{"formula": "4H-SiC", "sg": "P63mc", "case": "Si on C's site next to interstitial O, 4H polytype, charge -1, spin 1/2, on the hexagonal site of C, about Cs symmetry, nucleus: Si with 3 C at 1.86 to 1.89 Å and 1 Si at 2.22 Å, 2.22 Å from the atom with the most spin", "xc": "DD-PBE0 on HSE06 geometries", "remark": "this charge is never the stable one", "spin-up minus spin-down electron count in the atom's Voronoi cell [electrons]": 0.175}
{"formula": "monoclinic HfO2", "sg": "P21/c", "case": "Zr on Hf's site next to interstitial Cu, charge +2, spin 1/2, about C1 symmetry, nucleus: Hf with 7 O at 2.04 to 2.23 Å and 1 Cu at 2.55 Å, 2.55 Å from the atom with the most spin, the higher in isotropic coupling's size of 2 such", "xc": "r²SCAN on HSE06 geometries", "spin-up minus spin-down electron count in the atom's Voronoi cell [electrons]": -0.006}